First-principles data

According to r2SCAN meta-GGA, rhombohedral Zr-Fe compound ZrFe$_{3}$ (02$\bar{2}$1) [R$\bar{3}$m, no. 166] has a surface energy per unit area of 2.3 J m⁻².
At the r2SCAN meta-GGA level, trigonal ordered Rb$_{1.5}$Na$_{0.5}$CrO$_{4}$ (10$\bar{1}$1) [P$\bar{3}$m1, no. 164] (spin-unpolarized) shows a surface energy per unit area of 0.4 J m⁻².
According to r2SCAN meta-GGA, orthorhombic lanthanum zinc silicide La$_{6}$ZnSi$_{2}$ (100) [Immm, no. 71] has a surface energy per unit area of 0.9 J m⁻².
At the r2SCAN meta-GGA level, orthorhombic zirconium nitride Zr$_{3}$N$_{4}$ (302) [Pnma, no. 62] (remark: may be polar) shows a surface energy per unit area of 1.9 J m⁻².
At the r2SCAN meta-GGA level, the (211) surface of HfMoTc2 [Fm-3m] shows a surface energy per unit area of 3.0 J m⁻².
At the r2SCAN+rVV10 level, rhombohedral GeSbTe$_{3}$ (01$\bar{1}$8) [R3m, no. 160] shows a surface energy per unit area of 0.3 J m⁻².
At the r2SCAN+U level, triclinic BaCr$_{2}$(P$_{2}$O$_{7}$)$_{2}$ (001) [P$\bar{1}$, no. 2] shows a surface energy per unit area of 0.8 J m⁻².
According to r2SCAN+rVV10, tetragonal silver mercury aluminum telluride AgHg$_{2}$AlTe$_{4}$ (001) [I$\bar{4}$2m, no. 121] has a surface energy per unit area of 0.2 J m⁻².
At the r2SCAN meta-GGA level, orthorhombic calcium silver antimonide CaAgSb (100) [Pnma, no. 62] shows a surface energy per unit area of 0.7 J m⁻².
At the r2SCAN meta-GGA level, tetragonal Mn-Ni compound Mn$_{7}$Ni$_{9}$ (111) [I4/mmm, no. 139] shows a surface energy per unit area of 2.2 J m⁻².
At the r2SCAN meta-GGA level, the (103) surface of Ag2HgSiSe4 [I-42m] shows a surface energy per unit area of 0.3 J m⁻².
At the r2SCAN meta-GGA level, orthorhombic Sr-Sn compound Sr$_{3}$Sn$_{5}$ (111) [Cmcm, no. 63] shows a surface energy per unit area of 0.5 J m⁻².
At the r2SCAN meta-GGA level, monoclinic Dy$_{2}$CO (24$\bar{1}$) [C2/c, no. 15] shows a surface energy per unit area of 1.1 J m⁻².
At the r2SCAN meta-GGA level, an Y2AsBr2(0001) slab [R-3m, #166] shows a surface energy per unit area of 0.0 J m⁻².
According to r2SCAN meta-GGA, the (100) surface of W5Si3 [I4/mcm] has a surface energy per unit area of 2.5 J m⁻².
At the r2SCAN meta-GGA level, monoclinic Mg-Ni-Ga compound Mg$_{2}$Ni$_{2}$Ga (111) [C2/c, no. 15] (spin-unpolarized) shows a surface energy per unit area of 1.3 J m⁻².
According to r2SCAN meta-GGA, paraelectric LiNbO$_{3}$ (11$\bar{2}$6) [R$\bar{3}$c, no. 167] (remark: perhaps lowered by a distortion) has a surface energy per unit area of 1.1 J m⁻².
At the r2SCAN meta-GGA level, rhombohedral scandium zirconium nitride Sc$_{8}$ZrN$_{6}$ (0001) [R$\bar{3}$, no. 148] shows a surface energy per unit area of 1.6 J m⁻².
At the r2SCAN meta-GGA level, cubic titanium vanadium nitride Ti$_{3}$VN$_{4}$ (100) [Pm$\bar{3}$m, no. 221] shows a surface energy per unit area of 1.5 J m⁻².
According to r2SCAN meta-GGA, the (100) surface of rock-salt ScSb [Fm-3m] has a surface energy per unit area of 0.6 J m⁻².
According to r2SCAN meta-GGA, the (211) surface of NaSr7 [Fm-3m] has a surface energy per unit area of 0.3 J m⁻².
According to r2SCAN+rVV10, the (331) surface of Li2PdIn [F-43m] has a surface energy per unit area of 1.0 J m⁻².
According to r2SCAN meta-GGA, tetragonal Zr$_{6}$C$_{2}$N (101) [P4$_{2}$/mnm, no. 136] has a surface energy per unit area of 2.2 J m⁻².
According to r2SCAN+rVV10, trigonal calcium zinc arsenide CaZn$_{2}$As$_{2}$ (10$\bar{1}$1) [P$\bar{3}$m1, no. 164] has a surface energy per unit area of 0.6 J m⁻².
At the r2SCAN meta-GGA level, cubic tungsten silicide WSi (201) [P2$_{1}$3, no. 198] shows a surface energy per unit area of 2.6 J m⁻².
According to r2SCAN meta-GGA, orthorhombic calcium silicide Ca$_{2}$Si$_{3}$ (101) [Cmcm, no. 63] has a surface energy per unit area of 0.6 J m⁻².
At the r2SCAN meta-GGA level, orthorhombic nickel arsenide Ni$_{3}$As$_{2}$ (010) [Ibam, no. 72] (spin-unpolarized) shows a surface energy per unit area of 0.7 J m⁻².
At the r2SCAN meta-GGA level, orthorhombic Mn-Fe compound MnFe$_{4}$ (101) [Fmmm, no. 69] shows a surface energy per unit area of 2.1 J m⁻².
According to r2SCAN meta-GGA, the (010) surface of Na3Sr2TaO6 [Fddd] has a surface energy per unit area of 0.7 J m⁻².
At the r2SCAN meta-GGA level, cubic Ir-Cu compound Ir$_{3}$Cu (111) [Pm$\bar{3}$m, no. 221] shows a surface energy per unit area of 2.0 J m⁻².
According to r2SCAN meta-GGA, the (110) surface of MgAg6Sn [P4/mmm] has a surface energy per unit area of 0.9 J m⁻².
According to r2SCAN meta-GGA, hexagonal Sc-Hf compound ScHf$_{3}$ (21$\bar{3}$0) [P6$_{3}$/mmc, no. 194] has a surface energy per unit area of 1.9 J m⁻².